hexagonal KNbSe₂ (space group P6₃/mmc) was studied in GW (G₀W₀@PBE), where its calculated E_gap equals 1.0 eV.